[DFT-HSE06] ordered Hf0.5Zr0.5O2 (Pc, monoclinic), Mg–W complex (Mg_Hf–W_Hf), ordered alloy, lowest-energy configuration for each charge state (remark: its two charges lie on unlike sites or axes; not checked against measurements): charge-state transition level (0/1−) referenced to the VBM = 3.45 eV, pressure coefficient of ε(0/-1) − E_V = 1 meV/GPa, pressure coefficient of E_C − ε(0/-1) = 10 meV/GPa
[LAK with a full core hole on r²SCAN geometries] amorphous phase of In-Ga-Zn-O with 2:1:1 cation stoichiometry, O atom (neighbours Ga at 1.83 Å (which has 4 O), Zn at 2.05 Å (4 O), In at 2.10 Å (6 O), Ga at 2.25 Å (5 O)), quenched sample no. 6, free of defects, convolved with a 1 eV broadening function, energies calibrated on the observed peak of ZnO (remark: such values missed their lab check; a learned potential made the glass): E_onset (O K-edge, σ = 0.25 Mb) = 532.23 eV, absorption-weighted mean photon energy ⟨E⟩ at the O K edge from 528 to 548 eV = 538.50 eV, oxygen K-edge absorption peak energy (1st of 2 peaks) = 534.9 eV, position of the 2nd of 2 oxygen K-edge absorption peaks = 538.6 eV
[r²SCAN+rVV10] lone Zr ad-atom on Cu(110) (remark: the adatom is metastable, as it's lower once it enters or rearranges the surface): shortest distance to an Cu atom at the most stable adsorption site = 2.55 Å, height above the topmost atom of the clean surface at the most stable adsorption site = 1.32 Å, net atomic charge from Bader analysis at the most stable site = 1.20 e, absolute Hirshfeld spin moment of the adatom at its most stable site = 0.83 μB
[r²SCAN+rVV10] a single Ti adatom at a B step (with a triangular microfacet) of Ru(0001) (remark: this method missed its lab check on barriers; the program warned about an electronic state; the slab's magnetism may be an artefact): upper-terrace diffusion barrier (hopping) = 0.386 eV, E_a for step descent by hopping (initial state at the upper step edge) = 0.858 eV, Ehrlich-Schwoebel (ES) barrier, hopping mechanism, as descent saddle minus terrace saddle = 0.711 eV, step-descent barrier by exchange, from the upper step edge = 0.596 eV, Ehrlich–Schwöbel barrier via atomic exchange (saddle-point energy at the step minus that on the terrace) = 0.450 eV
[r²SCAN+rVV10] a-InGaZnO4 surface at a coverage of 6.9 OH/nm², band of the In-O stretch of OH bonded to Al and In (mixed with the bend of OH bonded to Al and In; the lower in wavenumber of 2 such; one mode per cell) at the reacting site before the step O-H* + O-AlMe2* → (O)2AlMe* + CH4 (earlier: AlMe3 monomer binds at O-H and loses Me as CH4), simulation cell of 1.2 nm² (remark: such values missed their lab check in r2SCAN+rVV10; one small patch, and a learned potential made the glass; noisy force constants; less sure, as it couples to atoms that were held): harmonic frequency = 361 1/cm
[r²SCAN on HSE06 geometries] hexagonal GaN, Ge–Mn complex (Ge_Ga–Mn_Ga), charge +1, spin 2, about C1 symmetry, nucleus: Ga with 4 N at 1.94 to 1.95 Å, 3.16 Å from the atom with the most spin: C_Q(⁶⁹Ga) = 2.95 MHz, Voronoi spin population of the atom = 0.013 electrons
[harmonic transition-state theory on rev-vdW-DF2] reaction Co(acac)2* → Co(CH3C(O)CHC(CH2)O)(acac)* + H* on Co/Si-terminated CoSi(100) precovered with 20.5 Co per nm², 1.56 nm² cell, acac: acetylacetonate (remark: this method missed its lab check on clean surfaces' barriers; may be too fast, as any rise to the separated fragments isn't counted): log10 of the rate constant of the forward reaction in s⁻¹ at 200 °C = 10.0, log10 of the rate constant of the forward reaction in s⁻¹ at 300 °C = 10.3, log10 of the rate constant of the forward reaction in s⁻¹ at 400 °C = 10.6, log10 of the reactive sticking coefficient at 300 °C = 0.0
[RPBE//rev-vdW-DF2] the reaction Hf(N(CH3)2)3(Cp)* → Hf(N(CH3)2)2(Cp)* + N(CH3)2* on Hf/N-terminated HfN(100) (remark: this method puts whole depositions too far uphill): energy of reaction with all species adsorbed separately = -1.52 eV
[DFT-r2SCAN] zinc blende BeO with Mg on 41.7% of the cation sites, stress-free, one quasi-random Be28Mg20O48 cell (remark: not checked against measurements): unit-cell dimension a = 4.117 Å
[r²SCAN+rVV10] β-phase Si3N4(0001) at coverages of 6.0 NH2 nm⁻² and 6.0 NH nm⁻², reaction N-H* + Al(OMe)3 → N-Al(OMe)2* + MeOH (first ligand exchange), simulation cell of area 1.50 nm² (remark: not checked against measurements): initial-state adsorption energy ΔE_ads (negative if energetically favourable) = -2.14 eV, reaction energy from separated reactants to separated products = -0.84 eV, reaction energy at the best site found, after byproduct desorption and relative to the separated reactants = -1.32 eV, ΔE (separated reactants → adsorbed products, before desorption) = -1.40 eV, gaseous product desorption energy = 0.56 eV
[optB86b-vdW on r²SCAN geometries] TiAl3 (I4/mmm), Bi on Al's site, the lowest of the inequivalent sites, rich limits set by the pure elements or spontaneous vacancies, ignoring other compounds (remark: not checked against measurements): solution energy of Bi under Ti-rich conditions, relative to bulk Bi = 0.69 eV, solution energy of Bi under Al-rich conditions, relative to bulk Bi = 1.22 eV
[LAK on r²SCAN geometries] amorphous In-Ga-O with In:Ga = 1:1, O atom (bonded to 1 In and 2 Ga at 1.87 to 2.17 Å), defect-free, melt-quenched sample 7 (remark: such values missed their lab check; a learned potential made the glass): oxygen-17 quadrupolar coupling C_Q = -3.82 MHz
[HSE06 ΔSCF] non-crystalline HfO2 layer over a non-crystalline Al2O3 underlayer, Al atom (bonded to 1 H at 1.77 Å and 4 O at 1.81 to 1.87 Å; bonded to the added H; 5.3 Å into the amorphous Al2O3 from the other interface) at interstitial H (charge -1; 4.7 Å into the amorphous Al2O3 from the interface) in a stack (remark: atoms' shifts narrowly missed their lab check; one small model of the interface; the frozen core made Al's shifts 12% off in test molecules): Al 2p core-level shift (CLS) referenced to the same atom in the defect-free cell = -0.31 eV
[LAK on r²SCAN geometries] amorphous Ga-Zn-O with Ga:Zn = 1:2, O atom (bonded to 2 Ga and 1 Zn at 1.85 to 1.96 Å), defect-free, melt-quenched sample 4 (remark: such values missed their lab check; a learned potential made the glass): oxygen-17 quadrupolar coupling C_Q = 3.80 MHz
[RPBE ΔSCF on r²SCAN+rVV10 geometries] bare Co(0001), Al atom (in AlCl2; bonded to 2 Cl, and to 3 Co of the surface) of the adsorbed product of the step AlCl3 → AlCl2* + Cl*, coverage 1.19 per nm² (remark: its lab check passed, but had no case like this; its calibration, in a metal, may not carry over; the product may have lower forms): Al 2p3/2 core-level binding energy relative to E_F (calibrated against one experimental peak) = 73.44 eV
[PBE0-D3(BJ)/SMD//B3LYP-D4] water-induced Si-O bond cleavage of the Si(C6H5)(OH)2-OSiH3 cluster (low-k film or silane monolayer model) in aqueous solution, 3 additional explicit water molecules, pure water, associative pathway, not the lowest one found (remark: this method missed its lab check): Δ‡G at 25 °C (greatest increase from the reactants or any preceding local minimum) = 83.2 kJ/mol
[transition-state theory on r²SCAN+rVV10] organosilicate glass (SiCOH) with one methyl group to three Si (modelled as Si30C10O55H30), reaction Si-O + H2S → Si-SH + H-O of one molecule with one Si-O bond, at one 1.62 Å bond picked for a low transition state, with the attacked Si bonded to 4 O, and the leaving O to 2 Si at an angle of 122° to the bond (remark: not checked against measurements; the glass is a bond-switching model; may be several orders of magnitude too high; no tunnelling or back reaction): log10 of the rate constant in s⁻¹ from the pre-reaction complex at 25 °C = -14.6, log10 of the number of reactions per bond per second at 25 °C when equilibrated with the gas at 1 bar = -14.7
[LAK on r²SCAN geometries] amorphous Ga-Zn-O with Ga:Zn = 1:5, O atom (of a hydroxyl; neighbours Zn at 2.02 Å (which has 4 O), Zn at 2.06 Å (5 O), Zn at 2.06 Å (4 O); H at 0.975 Å; 0.97 Å from the defect) at interstitial H (charge +1; as a hydroxyl; nearest metals Zn at 2.4 Å, Zn at 2.4 Å, Zn at 2.5 Å, Zn at 2.6 Å and Zn at 2.8 Å) (remark: such values missed their lab check; a learned potential made the glass; includes a lasting rearrangement of the glass): oxygen-17 quadrupolar coupling C_Q = -6.32 MHz, η_Q = 0.15
[r²SCAN+rVV10] otherwise H-covered Si(110), band of the Si-H stretch of SiH bonded to Ge and two Si (one mode per cell) beside the reacting site before the step SiH2Cl2(g) → SiH2Cl* + Cl* (at two bonded surface atoms (bare Ge and bare Ge)), 1.3 nm² cell: harmonic frequency = 2129 1/cm, anharmonic wavenumber estimated from a Morse potential = 2048 1/cm, harmonic frequency with H replaced by D = 1531 1/cm
[r²SCAN with half a core hole] amorphous In-Ga-O with In:Ga = 2:1, O atom (neighbours In at 2.03 Å (which has 5 O), In at 2.07 Å (6 O), In at 2.10 Å (6 O)), quenched sample no. 4, free of defects, convolved with a 1 eV broadening function, energies calibrated on the observed peak of ZnO (remark: such values missed their lab check; a learned potential made the glass): E_onset (O K-edge, σ = 0.25 Mb) = 531.37 eV, absorption-weighted mean photon energy ⟨E⟩ at the O K edge from 528 to 548 eV = 538.51 eV, oxygen K-edge absorption peak energy (1st of 2 peaks) = 532.9 eV, position of the 2nd of 2 oxygen K-edge absorption peaks = 540.9 eV
[rev-vdW-DF2] dissociation of MoF5* into MoF4* and F* on the Si-terminated (112) surface of tetragonal MoSi2 precovered with 14.5 F atoms/nm², A = 1.24 nm² (remark: this method missed its lab check on clean surfaces' barriers; the layer has a lower arrangement that the search missed; the surface itself rearranges; counts from the reactant's rearranged layer; the top may be too high, as its layer is in a higher form than the reactant's; may include a further rebuilding of the surface): energy of the activated complex relative to the reactant in the gas phase = 0.88 eV
[PBEsol on r²SCAN geometries] cubic NiSi2 (Fm-3m, cubic), vacancy-mediated In diffusion, occupying the Si lattice site, associated with a missing Si atom (remark: the same calculation in r2SCAN missed its lab check; an upper bound): activation energy for diffusion with a frozen-in vacancy concentration = 1.08 eV
[DFT-r2SCAN] amorphous In-Zn oxide (In:Zn = 1:5), O atom (bonded to 1 In and 3 Zn; 3.00 Å from the defect) at interstitial H (charge -1; as H on metal; nearest metals Zn at 1.6 Å, Zn at 1.6 Å, Zn at 2.6 Å, Zn at 2.7 Å and Zn at 2.9 Å) (remark: such values missed their lab check; a learned potential made the glass; the structure isn't a minimum in HSE06; usually not the lowest form at this charge; includes a lasting rearrangement of the glass; the sign means little, as η is near 1): oxygen-17 quadrupolar coupling C_Q = -0.83 MHz, η_Q = 0.94
[r²SCAN on HSE06 geometries] BN (F-43m), Si on B's site, charge 0, spin 1/2, about C3v symmetry, nucleus: B with 4 N at 1.55 to 1.57 Å, 2.58 Å from the atom with the most spin, mean of 3 alike (remark: this charge is never the stable one; the cell is far too small for this state; in a test radical the isotropic part was over 25% off the all-electron value): isotropic ¹¹B hyperfine coupling constant = 0.94 MHz, ¹¹B anisotropic hyperfine constant b (A∥ = a + 2b) = 0.73 MHz
[r²SCAN on HSE06 geometries] alpha-quartz GeO2, Hf–vacancy complex (Hf_Ge–Vac_O), charge +1, spin 1/2, about C1 symmetry, nucleus: Hf with 5 O at 1.88 to 2.40 Å, part of the defect, 4.49 Å from the atom with the most spin (remark: this charge is never the stable one): Voronoi spin population of the atom = 0.000 electrons
[binary-encounter-Bethe (BEB) theory on G0W0 levels//ωB97X-D3(BJ)] gaseous W(CO)5(NMe3), name: pentacarbonyl(trimethylamine)tungsten (remark: not checked against measurements): peak electron-impact TICS = 33.2 Å², E(σ_max) for electron-impact ionization = 80 eV
[harmonic transition-state theory on rev-vdW-DF2] reaction Ni(CH2CHCH2)(Cp)* → Ni(Cp)* + CH2CHCH2* on Al/Ni-terminated NiAl(110) precovered with 5.3 CH3 per nm², A = 0.94 nm² (remark: this method missed its lab check on clean surfaces' barriers; DFT didn't follow the whole path; may be too fast, as any rise to the separated fragments isn't counted): log10 of the rate constant of the forward reaction in s⁻¹ at 200 °C = 1.2, log10 of the rate constant of the forward reaction in s⁻¹ at 300 °C = 3.2, log10 of the rate constant of the forward reaction in s⁻¹ at 400 °C = 4.7, base-10 logarithm of the reaction probability per incident gas molecule at 300 °C, if not blocked by the layer = -8.3
[DD-PBE0 on HSE06 geometries] 3C-SiC (F-43m), Au on Si's site, 3C polytype, charge -1, spin 1, about C3v symmetry, nucleus: Si with 4 C at 1.85 to 1.90 Å, 3.09 Å from the atom with the most spin, mean of 6 alike (remark: the ground state is unsure): Voronoi spin population of the atom = 0.020 electrons
[harmonic transition-state theory on rev-vdW-DF2] reaction Ni(EtCp)2* → Ni(cyclo[C(CHCH3)CHCHCHCH])(EtCp)* + H* on Ni/Si-terminated NiSi(111) precovered with 5.2 Cl per nm², A = 1.54 nm² (remark: this method missed its lab check on clean surfaces' barriers; the layer rearranges into a higher form than its reference, and a lower one may exist; the search may have missed a lower arrangement of the layer; any barrier to entering the layer is left out; may be too fast, as any rise to the separated fragments isn't counted): base-10 logarithm of the reaction probability per incident gas molecule at 300 °C, if not blocked by the layer = -1.7
[RPBE//rev-vdW-DF2] CH3C(C)O* dissociation into CH3CO* and C* on Pt(111) (remark: not checked against measurements): energy of reaction with all species adsorbed separately = 0.34 eV
[DFT-r2SCAN] calcium- and zirconium-codoped wurtzite AlN, with 8.33% and 8.33% of cation sites occupied, respectively, (0001) thin film, +2% epitaxial strain, one Al40Ca4Zr4N48 SQS supercell, lowest unconstrained path found for ferroelectric switching of 48 f.u. (remark: not checked against measurements): polarisation switching barrier = 60.5 meV per formula unit
[PBE0-D3(BJ)/SMD//B3LYP-D4] aqueous reaction H2O + H16Ge10 (SMILES [GeH2]1[GeH]2[GeH2][GeH]3[GeH2][GeH]1[GeH2][GeH]([GeH2]2)[GeH2]3) → H18Ge10O (SMILES [OH][GeH2][GeH]1[GeH2][GeH]2[GeH2][GeH2][GeH2][GeH]([GeH2]1)[GeH2]2), solutes in molecular (undissociated) form, 1 M in pure water, implicit solvation only (remark: checked against only a few measurements): Gibbs free energy of reaction at 25 °C = 59.1 kJ/mol